We ran DFT-PBE on PbZnS2 (space group No. 166) (remark: doubtful: the gap is so narrow that the bands may be inverted) and found that its electron effective mass is 0.21 m0.
When InBN2 (space group No. 156) is calculated with DFT-r2SCAN, the electron effective mass is 0.20 m0.
We ran TPSS on GeSi2N4 (space group No. 160) (external pressure of 8 GPa) and found that its electron effective mass is 0.36 m0.
We ran DFT-PBE on GeSi2O6 (space group No. 21) (-1% uniaxial strain parallel to [001]) and found that its electron effective mass is 0.55 m0.